DFT results

compound & space group & system & theory & remark & principal ¹⁷⁷Hf hyperfine value (smallest in size) [MHz] & principal ¹⁷⁷Hf hyperfine value (middle in size) [MHz] & principal ¹⁷⁷Hf hyperfine value (largest in size) [MHz] \\
\hline
monoclinic HfO2 & P21/c & Sc on Hf's site next to interstitial Li, charge +1, spin 1/2, about C1 symmetry, nucleus: Hf with 7 O at 2.03 to 2.27 Å, 2.27 Å from the atom with the most spin & hybrid DFT (HSE06) & the isotropic part lacks core polarization & -10.3 & -11.0 & -11.7 \\